Computed values

1. Sr2ScRh4As3 [P-4m2, #115]: r²SCAN volume-specific absorption cross-section σ_abs/V of a small sphere in H₂O (400–700 nm) 15 μm²/μm³, volume-specific absorption cross-section σ_abs/V of a small sphere in H₂O (700–1350 nm) 7.3 μm²/μm³